First-principles data

compound	symmetry	case	theory	remark	result
LuCu2Si2	I4/mmm	-	PBE	-	density of states within about 0.2 eV of the Fermi level 0.202 states/eV per atom
C1 Pr3 Zn1	Pm-3m	using the Pr3CdC cell parameters	r2SCAN	-	density of states within about 0.2 eV of the Fermi level 3.563 states/eV per atom; spin polarisation near the Fermi level 76.70 %; largest spin moment on one atom 2.066 μB
C1 Nb1	P-6m2	-	LDA	-	density of states within about 0.2 eV of the Fermi level 0.784 states/eV per atom; mean Fermi velocity 3.813 10⁵ m/s
Ni3 Te2	P2_1/m	-0.5% biaxial strain parallel to (001)	LDA	-	density of states within about 0.2 eV of the Fermi level 0.816 states/eV per atom
CoNi2Si6	Immm	+2% uniaxial strain along [010]	r2SCAN+rVV10	-	density of states within about 0.2 eV of the Fermi level 0.126 states/eV per atom
AsTe	Fm-3m	-	PBEsol	-	density of states within about 0.2 eV of the Fermi level 0.521 states/eV per atom; mean Fermi velocity 15.17 10⁵ m/s
Na1 Sn3	Pm-3m	-	PBEsol	-	density of states within about 0.2 eV of the Fermi level 0.430 states/eV per atom
Ti2InC	P63/mmc	-	r2SCAN	-	density of states within about 0.2 eV of the Fermi level 0.284 states/eV per atom
Nb1 W1	Pm-3m	under 16 GPa pressure	LDA	-	density of states within about 0.2 eV of the Fermi level 0.475 states/eV per atom; mean Fermi velocity 9.877 10⁵ m/s
Co1 Cu1	R-3m	+0.75% uniaxial strain parallel to [11-20]	PBE	-	density of states within about 0.2 eV of the Fermi level 0.941 states/eV per atom; mean Fermi velocity 3.518 10⁵ m/s; spin polarisation near the Fermi level -64.15 %; largest spin moment on one atom 1.607 μB; energy relative to the unstrained cell 0.440 meV/atom; uniaxial stress, positive in tension 1.586 GPa
mitrofanovite Pt3Te4	R-3m	-	PBE+D3(BJ)	-	density of states within about 0.2 eV of the Fermi level 0.328 states/eV per atom
B1 Nb1 Ru1	P-62m	-1.5% uniaxial strain parallel to [11-20]	PW91	-	density of states within about 0.2 eV of the Fermi level 0.636 states/eV per atom
ordered Hf0.5Ti0.5WMo	Imm2	+1% biaxial strain parallel to (001)	PBEsol	-	density of states within about 0.2 eV of the Fermi level 0.493 states/eV per atom; energy relative to the unstrained cell 2.847 meV/atom; mean in-plane stress, positive in tension 2.881 GPa
TiReB	Fmmm	-	PBEsol	-	density of states within about 0.2 eV of the Fermi level 0.418 states/eV per atom
Cr3 Mo1 N2	Imm2	-	r2SCAN	-	density of states within about 0.2 eV of the Fermi level 0.697 states/eV per atom
FeS	P4/nmm	at 2 GPa	PBEsol	doubtful	density of states within about 0.2 eV of the Fermi level 0.537 states/eV per atom; mean Fermi velocity 3.156 10⁵ m/s